{"formula": "Cd2PCl2", "sg": "P21/c", "xc": "DFT (r2SCAN)", "rms displacement u_rms of Cl along [100] at T = 298 K [Å]": 0.129, "rms vibrational amplitude of Cl in the b direction at 298 K [Å]": 0.134, "r.m.s. amplitude of thermal vibration of Cl along the c-axis at T = 298 K [Å]": 0.171}